First-principles data

formula; system; theory; remark; E_seg,min (from a substitutional site in bulk RhAl, negative if bound) [eV]
S substituting for Rh at the Σ5 (310)[001] symmetric tilt grain boundary in CsCl-type RhAl; one solute atom per 0.84 nm²; r²SCAN; not checked against measurements; -2.21